Simulation summary

Calculations on Ti6N in P-31m ((0001) plane strained biaxially by +1.5%, remaining dimensions unchanged) with r²SCAN (remark: without LO-TO splitting) yield an ω_max(Γ) of 536 1/cm. With HSE, we obtain for cubic Laves phase TiCo2 (under +1.8% shear between [001] and [110]) a calculated bandgap of 0.0 eV.